Task: estimate the PW91 result for K₂SnCl₆ [No. 225].
Answer: conduction-band effective mass 0.53 m0

Task: estimate the GFN1-xTB (tight binding) result for PbSi₄C₇ [No. 174].
Answer: conduction-band effective mass 0.21 m0

Q: What does PBE+D3(BJ) give for CaCO₃ [No. 62] (+2% biaxial strain in the (010) plane, other dimensions held)?
A: The conduction-band effective mass is 1.43 m0.

Q: What does PW91 give for HfTi₂SiO₈ [No. 12] (+2% biaxial strain in the (001) plane) (remark: doubtful)?
A: The conduction-band effective mass is 1.28 m0.

Q: What does PBE+D3(BJ) give for 2H-GaP?
A: The conduction-band effective mass is 0.18 m0.
In experiments on GaP (F-43m), the electron mass is 0.25 m_e (n-type, cyclotron mass, B along [100], pulsed-field cyclotron resonance).

Q: What does PBEsol give for ordered Ge₀.₅Si₀.₅O₂ [No. 9] (-1.6% biaxial strain in the (001) plane)?
A: The conduction-band effective mass is 0.56 m0.

Task: estimate the PBE result for Y₃Si₆N₁₁ [No. 100] (at 4.5 GPa).
Answer: conduction-band effective mass 2.02 m0

Q: What does PBE give for Mg₂Pb₄S₅Se [No. 156] (on the lattice of Mg2Cd4S5Se)?
A: The conduction-band effective mass is 0.88 m0.

Q: What does PBEsol give for monoclinic GaAlO₃ (+4.5% shear strain between [001] and [010])?
A: The conduction-band effective mass is 0.32 m0.

Q: What does LDA give for alpha-quartz SiO₂ [No. 154] (at 3 GPa)?
A: The conduction-band effective mass is 0.48 m0.
Experimentally, SiO2 (amorphous) has an electron mass of 0.5 m_e (film, tunnelling effective mass, thermally grown thin oxide, Fowler-Nordheim tunnelling).

Q: What does PBEsol give for orthorhombic BaF₂ [No. 62] (remark: doubtful)?
A: The conduction-band effective mass is 0.79 m0.

Task: estimate the GFN1-xTB (tight binding) result for SnSi5C6 [P3m1] (-0.8% biaxial strain in the (0001) plane).
Answer: conduction-band effective mass 0.84 m0

Q: What does LDA+U give for Li₆HgO₄ [No. 137]?
A: The conduction-band effective mass is 0.53 m0.

Q: What does LDA give for In3Ga2AlN6 [Cm] (+0.5% uniaxial strain along [001])?
A: The conduction-band effective mass is 0.08 m0.

Q: What does PBEsol give for MnO [R-3m] (-1.5% biaxial strain in the (0001) plane) (remark: doubtful)?
A: The conduction-band effective mass is 0.32 m0.

Task: estimate the rev-vdW-DF2 result for ordered W₀.₂₅Mo₀.₇₅Te₂ [No. 187].
Answer: conduction-band effective mass 0.49 m0

Task: estimate the PBEsol+D3(BJ) result for a sheet of SnS2.
Answer: conduction-band effective mass 0.35 m0

Task: estimate the PBE+D3(BJ) result for Ge2SiN4 [Pm] (+1% uniaxial strain along [010]).
Answer: conduction-band effective mass 0.34 m0

Task: estimate the r2SCAN result for ordered Zr₀.₅Ti₀.₅O₂ [No. 13] (+2% biaxial strain in the (010) plane).
Answer: conduction-band effective mass 0.80 m0

Task: estimate the rev-vdW-DF2 result for ordered Sn₀.₅Si₀.₅P [No. 160].
Answer: conduction-band effective mass 0.31 m0

Q: What does PBEsol give for MgPbSn2O6 [P4/mmm]?
A: The conduction-band effective mass is 0.26 m0.

Task: estimate the GLLB-SC result for BeBrCl [Ima2] (-2% uniaxial strain along [001]).
Answer: conduction-band effective mass 0.56 m0

Q: What does PBE give for CaIn₂Se₄ [No. 121]?
A: The conduction-band effective mass is 0.19 m0.

Task: estimate the optB88-vdW result for YPbPI₂ [No. 187].
Answer: conduction-band effective mass 1.07 m0